Calculated properties

## freestanding (010)-oriented monoclinic Hf0.5Zr0.5O2 (P21/c) thin film with a thickness of 5 cation layers, Hf and Zr alternating from plane to plane, clean and uncapped
r2SCAN+rVV10 results
remark: not checked against measurements; it may have no barrier to the lower form; only metastable
surface stress f along the 5.11 Å cell axis (f > 0 for tension): 1.21 N/m
tension-positive surface stress at right angles to the cell's 5.11 Å side: 2.80 N/m
abs. shear surface stress (along the 5.11 Å cell axis): 0.27 N/m